Simulation summary

At the PET-MAD-S 1.6 (machine-learned potential) level, trigonal AlGaSb3Tl in P3m1 shows a lowest q = 0 optical phonon frequency ν_opt (minus sign if imaginary) of 26.83 cm-1.